Calculations on the (101̄0) face of PdMnS₂ (space group #166) (thickness t = 5.4 Å) with r2SCAN yield a total magnetic moment per atom of 0.76 Bohr magnetons per atom. Calculations on the (100) face of CuIr₂Nb (space group #139) (thickness t = 3.9 Å) with r2SCAN yield a density of states N(E) averaged over approximately E_F ± 0.2 eV of 0.929 states/eV per atom. Calculations on CdCu₂SiTe₄ (space group #42) with r2SCAN yield a mean atomic volume of 28.0 Å³ per atom. With HSE06, we obtain for Sn₆Co₄Y (space group #121) a density of states N(E) averaged over approximately E_F ± 0.4 eV of 0.424 states/eV per atom. With PBEsol, we obtain for a neutral I vacancy (site 3 of 3) in Zn3SbI3 (space group Pm) (28-atom cell, from the pure elements) a defect formation energy of 3.44 eV. Calculations on an Ag-for-Cu substitution in CuNi₄La (space group #187) (site fraction 1/6) with PBEsol yield a density of states N(E) averaged over approximately E_F ± 0.4 eV of 1.005 states/eV per atom, a spin polarization P close to the Fermi level of -14.66 % and a maximum local spin moment of 0.170 μ_B. Calculations on a neutral In-on-Rh antisite defect in In₄Rh (space group #10) (30 atoms/cell) with r2SCAN yield a density of states N(E) averaged over approximately E_F ± 0.4 eV of 0.457 states/eV per atom. Calculations on K4AuBr2Cl (space group P2/m) with r2SCAN (remark: doubtful) yield a directional harmonic mean hole mass ⟨1/m_h*⟩⁻¹ of 1.887 m₀.